Simulation summary

r2SCAN ΔSCF predicts that an O atom (neighbours Ga at 1.84 Å (which has 4 O), Zn at 1.94 Å (4 O), In at 2.14 Å (6 O); 3.08 Å from the defect) at an O vacancy (charge +2; the missing O was bonded to 1 Ga and 2 Zn; nearest metals Ga at 2.0 Å, Zn at 2.1 Å, Zn at 2.7 Å, Ga at 3.1 Å and Ga at 3.1 Å) in amorphous InGaZnO₄ quenched at 3 K/ps (remark: not checked against measurements; a learned potential made the glass; the structure isn't a minimum in HSE06; includes a lasting rearrangement of the glass; without the cell's charged background, about 0.2 eV higher per unit of positive charge) has an oxygen 1s core-level binding energy minus its mean value in the film without defects of -0.25 eV.
HSE06 ΔSCF on r2SCAN geometries predicts that interstitial H in α-quartz SiO2 (P3221) (charge -1, atom: O with 2 Si at 1.58 to 1.75 Å, 3.3 Å from the defect) (remark: such values missed their lab check) has a ΔE_B(O 1s) relative to the perfect crystal of -2.48 eV.
PBEsol ΔSCF on r2SCAN geometries gives Se on O's site in alpha-Al2O3 (R-3c) (charge 0, atom: O with 4 Al at 1.82 to 2.13 Å, 2.7 Å from the defect) (remark: such values missed their lab check) a ΔE_B(O 1s) relative to the perfect crystal of -0.44 eV.
HSE06 ΔSCF on r2SCAN geometries gives Au_Hf in baddeleyite-type hafnium oxide (charge +1, atom: O with 3 Hf at 2.06 to 2.12 Å, 2.8 Å from the defect) (remark: such values missed their lab check) a ΔE_B(O 1s) relative to the same site in the perfect lattice of -0.54 eV and an O 1s core-level binding energy shift relative to the average over O sites in the perfect crystal of -0.28 eV.
LAK ΔSCF on r2SCAN geometries predicts that an O atom (neighbours In at 2.12 Å (which has 5 O), In at 2.23 Å (6 O), In at 2.40 Å (6 O), In at 2.43 Å (6 O); 1.73 Å from the defect) at an O vacancy holding one H (charge +1; as H on metal; the missing O was bonded to 4 In; nearest metals In at 2.2 Å, In at 2.3 Å, In at 2.5 Å, In at 2.7 Å and Zn at 2.9 Å) in amorphous InZnO_x (In/Zn = 5/1) (remark: not checked against measurements; a learned potential made the glass; without the cell's charged background, about 0.2 eV higher per unit of positive charge) has an oxygen 1s core-level binding energy minus its mean value in the film without defects of 0.12 eV.
r2SCAN ΔSCF on HSE06 geometries gives an O atom (bonded to 3 Al at 1.81 to 1.88 Å; 0.6 Å into the amorphous Al2O3 from the interface) in a stack of amorphous Al₂O₃/amorphous InGaZnO₄ heterostructure (remark: atoms' shifts narrowly missed their lab check; one small model of the interface; the band offset between the layers probably has the wrong sign) an O 1s BE shift (reference: mean peak position inside the amorphous InGaZnO₄ film) of 0.28 eV.